DFT results

Task: estimate the r²SCAN result for orthorhombic YPdSi2(210) surface (No. 62) (top layer Pd, then Si).
Answer: average surface stress (f_xx + f_yy)/2 (positive in tension) 1.1 N/m

Task: estimate the r²SCAN result for TiAl3-type Pd3In(112) surface (No. 139) (top layer Pd3In, then Pd3In).
Answer: average surface stress (f_xx + f_yy)/2 (positive in tension) 2.1 N/m

Q: What does r²SCAN give for tetragonal Ta4CoP(100) surface (No. 124) (top layer a half-occupied layer of P, then Ta)?
A: The average surface stress (f_xx + f_yy)/2 (positive in tension) is 1.3 N/m.

Task: estimate the r²SCAN result for orthorhombic Ca2PdO4(120) surface (No. 55) (top layer a half-occupied layer of Pd, then O).
Answer: average surface stress (f_xx + f_yy)/2 (positive in tension) 0.4 N/m

Task: estimate the r²SCAN result for the (010) surface of Y5S7 (C2/m) (ending in Y5S7 over Y5S7).
Answer: average surface stress (f_xx + f_yy)/2 (positive in tension) 0.7 N/m

Q: What does r²SCAN give for tetragonal LaIrSiP(001) surface (No. 129) (top layer P, then La)?
A: The average surface stress (f_xx + f_yy)/2 (positive in tension) is 1.2 N/m.

Task: estimate the r2SCAN+rVV10 result for trigonal ordered Ba0.5Ca0.5AgSb(0001) surface (No. 164) (top layer a half-occupied layer of Ba, then Sb).
Answer: average surface stress (f_xx + f_yy)/2 (positive in tension) 0.2 N/m

Q: What does r²SCAN give for tetragonal ScTaRu2(101) surface (No. 123) (top layer a half-occupied layer of Sc, then Ru)?
A: The average surface stress (f_xx + f_yy)/2 (positive in tension) is 1.6 N/m.

Q: What does r²SCAN give for PbFCl-type NdSeF(101) surface (top layer Nd, then F) (remark: 4f levels left out)?
A: The average surface stress (f_xx + f_yy)/2 (positive in tension) is 0.9 N/m.

Task: estimate the r²SCAN result for orthorhombic YAlS3(100) surface (No. 62) (top layer 2 S, then Y).
Answer: average surface stress (f_xx + f_yy)/2 (positive in tension) 0.8 N/m

Task: estimate the r²SCAN result for hexagonal LiHg3(10-11) surface (No. 194) (top layer 2 Hg, then LiHg).
Answer: average surface stress (f_xx + f_yy)/2 (positive in tension) 0.7 N/m

Q: What does r²SCAN give for orthorhombic Dy3Fe2Si3(010) surface (No. 63) (top layer 2 Dy, then 2 Si)?
A: The average surface stress (f_xx + f_yy)/2 (positive in tension) is 0.8 N/m.

Q: What does r2SCAN+rVV10 give for tetragonal KAlTe2(101) surface (No. 140) (top layer Te, then KAl)?
A: The average surface stress (f_xx + f_yy)/2 (positive in tension) is 0.1 N/m.

Task: estimate the r²SCAN result for rutile NbO2(100) surface (top layer O, then Nb).
Answer: average surface stress (f_xx + f_yy)/2 (positive in tension) -1.7 N/m

Task: estimate the r²SCAN result for L10 NiCu(100) surface (top layer a half-occupied layer of Ni, then Cu).
Answer: average surface stress (f_xx + f_yy)/2 (positive in tension) 2.1 N/m

Task: estimate the r²SCAN result for monoclinic Cu2TiS3(20-1) surface (No. 12) (top layer S, then S and Ti).
Answer: average surface stress (f_xx + f_yy)/2 (positive in tension) 0.8 N/m

Task: estimate the r²SCAN result for orthorhombic BaIrIn4(100) surface (No. 51) (top layer a half-occupied layer of In, then In and BaIrIn).
Answer: average surface stress (f_xx + f_yy)/2 (positive in tension) -0.2 N/m

Q: What does r²SCAN give for the (10-11) surface of SrHg3 (P63/mmc) (ending in 2 Hg over Sr)?
A: The average surface stress (f_xx + f_yy)/2 (positive in tension) is 0.5 N/m.

Q: What does r²SCAN give for orthorhombic GdPd2Si(010) surface (No. 62) (top layer Pd, then GdSi)?
A: The average surface stress (f_xx + f_yy)/2 (positive in tension) is 0.4 N/m.

Q: What does r²SCAN give for the (10-10) surface of NiSc7Cl12 (R-3) (ending in Cl over Cl, Cl, half a plane of Sc, ScCl, Cl, ScCl and NiSc)?
A: The average surface stress (f_xx + f_yy)/2 (positive in tension) is -0.1 N/m.

Task: estimate the r²SCAN result for the (103) surface of CaFe2Si2 (I4/mmm) (ending in Fe over Si).
Answer: average surface stress (f_xx + f_yy)/2 (positive in tension) -0.2 N/m

Q: What does r²SCAN give for the (101) surface of Zr5TiZn4 (P4/mmm) (ending in ZrZn over ZrZn and ZrTi)?
A: The average surface stress (f_xx + f_yy)/2 (positive in tension) is 2.3 N/m.

Task: estimate the r²SCAN result for L21 Pd2MnAl(100) surface (top layer a half-occupied layer of MnAl, then 2 Pd).
Answer: average surface stress (f_xx + f_yy)/2 (positive in tension) 1.8 N/m

Q: What does r²SCAN give for rhombohedral Zr3NbC4(01-12) surface (No. 166) (top layer a half-occupied layer of Zr, then 2 C)?
A: The average surface stress (f_xx + f_yy)/2 (positive in tension) is 0.3 N/m.